DFT results

crystal & space group & case & functional & result \\
\hline
BrFeN$_{3}$O$_{3}$ & P6$_{3}$mc & - & r²SCAN+D3(BJ) & cell volume per atom 17.4 Å³ per atom \\
CdScAlSe2Te2 & C2 & - & r2SCAN & formation energy -0.96 eV atom⁻¹ \\
Ba2SnTiO6 & P4/mmm & started as Pmm2 & r2SCAN & formation energy -2.98 eV atom⁻¹ \\
Ag$_{2}$HgSe$_{2}$SiTe$_{2}$ & Pm & -1.2% uniaxial strain along [001] & r2SCAN & cell volume per atom 28.4 Å³ per atom \\
Ba$_{3}$Mg$_{4}$Sb$_{6}$Zn$_{2}$ & P31m & - & HSE06 & computed bandgap 1.17 eV \\
S$_{2}$Se$_{4}$W$_{3}$ & P3m1 & - & r²SCAN+D3(BJ) & computed E$_{g}$^dir 0.848 eV \\
MnFeAl & I4mm & - & LDA & density of states N(E) averaged over approximately E$_{F}$ ± 0.2 eV 1.114 states/eV per atom; mean magnitude of the group velocity on the Fermi surface 1.425 10⁵ m/s; highest spin moment of any atom 0.000 μ_B \\
BiRbZn & P4/nmm & - & r2SCAN & formation energy -0.34 eV atom⁻¹ \\